First-principles data

| crystal | space group | system | theory | result | experiment |
|---|---|---|---|---|---|
| Pd2AgGa | P4/mmm, no. 123 | - | r²SCAN | magnetic moment 0.0 Bohr magnetons per atom | - |
| Al2Ge2O7 | C2/c, no. 15 | - | Boltzmann equation in r²SCAN | r2SCAN BTE coherent share of κ_lat at 300 K 4.60 %; ratio of largest to smallest principal lattice thermal conductivity at 300 K from the phonon Boltzmann equation at the r²SCAN level 1.07; lowest directional κL at 300 K (r2SCAN, phonon BTE) 11.63 W/(m·K); r2SCAN BTE mode-averaged phonon linewidth normalized by frequency at 300 K 1.26 %; orientationally averaged κ_lat at 300 K from r2SCAN 12.09 W/(m·K) | - |
| LiMo2O4 | Imma, no. 74 | - | HSE06, on the structure from r²SCAN+U, of the electrons alone, at long wavelengths | birefringence 0.170; refractive index 2.463 | - |
| Mg2ZnTe3 | Cc, no. 9 | - | Boltzmann equation in r²SCAN | ratio of largest to smallest principal lattice thermal conductivity at 300 K from the phonon Boltzmann equation at the r²SCAN level 1.12; smallest principal value of the lattice thermal conductivity tensor at 300 K calculated with the r²SCAN functional 10.2 W/(m·K); r2SCAN BTE mode-averaged phonon linewidth normalized by frequency at 300 K 0.92 %; BTE-calculated mean phonon thermal conductivity κph at 300 K using the r²SCAN functional 10.74 W/(m·K) | - |
| AgCu2PSe4 | I-42m | (001) surface | r²SCAN | E_surf 0.3 J/m² | - |
| Ti2SnO6 | P-31m, no. 162 | - | Boltzmann equation in r²SCAN | r2SCAN BTE coherent share of κ_lat at 300 K 7.47 %; ratio of largest to smallest principal lattice thermal conductivity at 300 K from the phonon Boltzmann equation at the r²SCAN level 1.06; lowest directional κL at 300 K (r2SCAN, phonon BTE) 7.92 W/(m·K); r2SCAN BTE mode-averaged phonon linewidth normalized by frequency at 300 K 5.26 %; orientationally averaged κ_lat at 300 K from r2SCAN 8.2 W/(m·K) | - |
| karrooite (MgTi2O5) | Cmcm | - | strained cells' stresses (r²SCAN+U) | longitudinal modulus used as AMSET input 283 GPa | - |
| EuGd3S4 | R-3m, no. 166 | - | HSE06 | computed electronic band gap 0.0 eV | - |
| NbVO5 | P4/nmm, no. 129 | - | r²SCAN | compression modulus 94 GPa | - |
| Hf2Al | I4/mcm, no. 140 | - | r²SCAN | signed spin polarisation of the current (majority +, minority −) 0.00 %; lowest intraband plasma frequency over all polarization directions 2.99 eV; highest Drude plasma frequency along any direction 4.67 eV; ρλ product 13.8 10⁻¹⁶ Ω m²; ρ × λ (best axis) 9.1 10⁻¹⁶ Ω m²; resistivity–mean free path product along the least favorable axis 18.8 10⁻¹⁶ Ω m² | - |
| SrLaEuNbO6 | P-1, no. 2 | - | r²SCAN | compression modulus 134 GPa | - |
| CdAl4P4Se | R3m, no. 160 | - | r²SCANh | total (electronic + ionic) dielectric constant 9 | - |
| PbMn4O8 | C2/m, no. 12 | - | HSE06 | highest zone-centre vibrational wavenumber from HSE06, excluding the LO shift 650 1/cm; IR intensity of the strongest mode (HSE06) 4352 km/mol per formula unit; volume-normalised total infrared band strength at the HSE06 level 67.47 km/mol per Å³; strongest IR line intensity normalized to the sum of all IR intensities, calculated with HSE06 35 %; wavenumber of the most intense infrared band calculated with HSE06 399 1/cm | - |
| BeGeAsP | Cc, no. 9 | - | HISS | computed HISS band gap 1.66 eV; computed Eg^dir − Eg (HISS) 0.34 eV | - |
| γ-In2Se3 | - | - | r²SCAN | density ρ 5.18 g cm⁻³; energy relative to the most stable decomposition products -24 meV/atom; atomization energy per atom 3.17 eV per atom | In2Se3 (phase not stated): density = 5.67 g/cm³ (300 K), cohesive energy = 3.05 eV per atom (heats of formation) |
| Nb3N2 | Immm, no. 71 | - | r²SCAN | cell volume per atom 12 A^3/atom | - |